Computed values

Compound & Symmetry & System & Functional & Remark & Result \\
\hline
tantalum phosphide & I41md & Mn atom occupying a Ta lattice site, doped with 10% manganese & HSE06 hybrid DFT & doubtful: the moment doesn't fit the electron count, so bands are partly filled on this k-mesh & calculated ε(lowest unoccupied) − ε(highest occupied) 0.000 eV; M_tot per cell 2.25 μ_B; maximum local spin moment 3.821 μ_B \\
Al4In3As5Sb2 & Cm & neutral Al antisite on the Sb site (next to 3 Al and 1 In), 42 atoms/cell & r2SCAN meta-GGA & - & calculated ε(lowest unoccupied) − ε(highest occupied) 0.000 eV \\
Ga3K & F222 & Pb atom occupying a Ga lattice site (6-fold site), 1/18 substitution & r2SCAN meta-GGA & - & calculated ε(lowest unoccupied) − ε(highest occupied) 0.000 eV \\
tetraarsenic triselenide & R-3m & Ge atom occupying an As lattice site (3-fold site), 1/16 substitution & HSE06+D3(BJ) & - & calculated ε(lowest unoccupied) − ε(highest occupied) 0.000 eV \\
c-zirconium(IV) nitride & I-43d & Fe atom occupying a Zr lattice site, 1/12 substitution & r²SCAN+SOC & doubtful: the moment doesn't fit the electron count, so bands are partly filled on this k-mesh & calculated ε(lowest unoccupied) − ε(highest occupied) 0.000 eV \\
Bi2Se3O10 & C2/c & Te atom occupying a Bi lattice site, 1/4 substitution & r2SCAN meta-GGA & - & calculated ε(lowest unoccupied) − ε(highest occupied) 1.304 eV \\
Tl2Cd3Sb3 & P-1 & - & DFT (PBEsol) & - & calculated ε(lowest unoccupied) − ε(highest occupied) 0.000 eV \\
ordered HgS0.2Se0.2Te0.6 & Cm & neutral vacant Hg site (next to 4 Te), 30 atoms/cell & DFT-LDA & - & calculated ε(lowest unoccupied) − ε(highest occupied) 0.000 eV \\
V2CaO5 & Pmmn & N atom occupying an O lattice site (next to 1 V), 1/20 substitution & r2SCAN meta-GGA & not the ground state & calculated ε(lowest unoccupied) − ε(highest occupied) 0.743 eV \\
wolframite-type scandium tantalate & - & Al atom occupying a Ta lattice site, 1/4 substitution & DD-r²SCANH & - & calculated ε(lowest unoccupied) − ε(highest occupied) 3.032 eV; M_tot per cell 2 μ_B; maximum local spin moment 0.826 μ_B \\
CdPb3S2Se2 & R-3m & Ga atom occupying a Cd lattice site, 1/4 substitution & HSE06 hybrid DFT & - & calculated ε(lowest unoccupied) − ε(highest occupied) 0.000 eV \\
ordered Hf0.6Ti0.4Se1.6Te0.4 & - & two-dimensional (2D) nanosheet & HSE06 hybrid DFT & - & calculated ε(lowest unoccupied) − ε(highest occupied) 0.149 eV \\
In6Al2P5As3 & P1 & Sn substituting for P (site 3 of 5), 1 in 10 & DFT (PBEsol) & - & calculated ε(lowest unoccupied) − ε(highest occupied) 0.000 eV \\
In3Ga4PAs6 & Cm & Si substituting for Ga (site 3 of 4), 1 in 12 & WC & - & calculated ε(lowest unoccupied) − ε(highest occupied) 0.000 eV \\
ordered In0.5Ga0.5P0.75Sb0.25 & P3m1 & Si atom occupying a P lattice site (site 1 of 3), 1/12 substitution & r2SCAN meta-GGA & - & calculated ε(lowest unoccupied) − ε(highest occupied) 0.000 eV \\
Ge2As2Te5 & P-3m1 & Re substituting for Ge, 25% Re & HSE06 hybrid DFT & doubtful: the moment doesn't fit the electron count, so bands are partly filled on this k-mesh & calculated ε(lowest unoccupied) − ε(highest occupied) 0.000 eV; M_tot per cell 1.888 μ_B; maximum local spin moment 1.878 μ_B \\